| formula | space group | theory | result |
|---|---|---|---|
| VCr2AlB4 | Pmmm | r²SCAN | bulk modulus K 208 GPa |
| BaRuO4 | P21/c | HSE | calculated direct gap E<sub>g</sub>^dir 2.50 eV; bandgap calculated with spin–orbit coupling (SOC) 2.49 eV |